First-principles data

CaCu5-type LaCu5 [P6/mmm], Fuchs–Sondheimer p = 0, no grain-boundary scattering, averaged over orientations by RPBE + a Boltzmann size-effect model (remark: not checked against measurements; its bulk resistivity comes from a calculation that missed its lab check) -> square-wire resistivity at 295 K and 5 nm linewidth 53.5 micro-ohm cm, square-wire resistivity at 295 K and 10 nm linewidth 40.5 micro-ohm cm, square-wire resistivity at 295 K and 20 nm linewidth 34.0 micro-ohm cm, square-wire resistivity at 295 K and 50 nm linewidth 30.3 micro-ohm cm
L21 Au2ScAl, J ⟂ [10-1] within the (111) surface plane, single crystal, Fuchs-Sondheimer-type diffuse surfaces with p = 0 by r2SCAN + a Boltzmann size-effect model (remark: not checked against measurements; its bulk resistivity comes from a calculation that missed its lab check; the phonons aren't converged; the lattice has imaginary phonons at 295 K in one or more functionals) -> square-wire resistivity at 295 K and 5 nm linewidth 64.1 micro-ohm cm, square-wire resistivity at 295 K and 10 nm linewidth 52.8 micro-ohm cm, square-wire resistivity at 295 K and 20 nm linewidth 47.4 micro-ohm cm